DFT results

- trigonal In2SnSTe2 in P3m1: HSE06 ΔE_f -0.32 eV atom⁻¹
- PdNb2S6 in C2/m: HSE06 (remark: doubtful: it includes the strain energy of another functional's geometry) ΔE_f -0.94 eV atom⁻¹
- Cu2Ag2Al in I4/mmm: HSE06 ΔE_f -0.08 eV atom⁻¹
- cubic IrRhZnSn in F-43m: r²SCAN-L ΔE_f -0.32 eV atom⁻¹
- In3GaAl2As6 in Pmm2: PET-OMAD-S (machine-learned potential) ΔE_f -0.28 eV atom⁻¹
- Ba2Ta2O7 in Imma: r²SCAN+D3(BJ) ΔE_f -3.28 eV atom⁻¹
- monoclinic Ta2Mn in P21/m: HSE06 ΔE_f 0.63 eV atom⁻¹
- tetragonal Sc8Si5C in I-4: r2SCAN ΔE_f -0.70 eV atom⁻¹
- monoclinic ordered Sn0.75Ge0.25O in Pm: r²SCAN+rVV10 ΔE_f -1.28 eV atom⁻¹
- cubic Ca2AgIn in Fm-3m: HSE06 ΔE_f -0.37 eV atom⁻¹
- orthorhombic Ti2Pd2LiAg in Amm2: BEEF-vdW ΔE_f -0.26 eV atom⁻¹
- orthorhombic MgZn5Te6 in Pmm2: PBEsol ΔE_f -0.46 eV atom⁻¹
- PdSiS4 in C2/m: RPA@r²SCAN ΔE_f -0.57 eV atom⁻¹
- CsLuS2 in P63/mmc: MACE-MPA-0 (machine-learned potential) ΔE_f -1.83 eV atom⁻¹
- hexagonal ZrNiCuAl in P63mc: rVV10 ΔE_f -0.49 eV atom⁻¹
- rhombohedral ordered In0.2Al0.8N in R-3m: PBEsol ΔE_f -1.01 eV atom⁻¹
- tetragonal NiCuZnAl in P4mm: r2SCAN ΔE_f -0.33 eV atom⁻¹
- monoclinic ordered Sn0.4Si0.2Ge0.4 in Cm: PET-OMat-S (machine-learned potential) ΔE_f 0.09 eV atom⁻¹
- hexagonal Zr5Ta in P-62m: PBEsol ΔE_f 0.09 eV atom⁻¹
- EuRhSi in P4/nmm: HSE06 (remark: doubtful: it relaxed to a cell whose proportions differ from the given one's by over 8%) ΔE_f -0.95 eV atom⁻¹
- CaCu5-type SrPt5: r2SCAN ΔE_f -0.60 eV atom⁻¹
- tetragonal NdFeSi3 in I4mm: SevenNet-0 (machine-learned potential) ΔE_f -0.63 eV atom⁻¹
- CsNaS in P-6m2: PBEsol ΔE_f -1.03 eV atom⁻¹
- tetragonal Ca3AlO4F in I4/mcm: SevenNet-0+D3(BJ) (machine-learned potential) ΔE_f -3.26 eV atom⁻¹
- cubic Ag3VTe4 in P-43m: AM05 ΔE_f -0.14 eV atom⁻¹
- triclinic Mg4SiGe3N8 in P1: r2SCAN ΔE_f -0.89 eV atom⁻¹
- PbGe in Imm2: PBEsol ΔE_f 0.25 eV atom⁻¹
- Fe2AlSi2 in P-3m1: MACE-MPA-0 (machine-learned potential) ΔE_f -0.38 eV atom⁻¹
- Na2CoSnI6 in R3: r2SCAN (remark: doubtful) ΔE_f -0.92 eV atom⁻¹
- tetragonal YSc2InN in P4/mmm: PBEsol ΔE_f -1.17 eV atom⁻¹
- monoclinic Sc2Te3 (scandium sesquitelluride) in C2/c: PBEsol ΔE_f -1.20 eV atom⁻¹
- NiPt5Fe2 in I4/mmm: r2SCAN ΔE_f -0.29 eV atom⁻¹